Bi on Se's site in free-standing monolayer 2H-WSe2
functional: HSE06
remark: a lower bound, as the guest's own compounds aren't counted; not checked against measurements
neutral-state formation energy at W-rich chemical potentials, with solid bismuth as the Bi source: 1.70 eV
neutral-state formation energy at Se-rich chemical potentials, with solid bismuth as the Bi source: 2.67 eV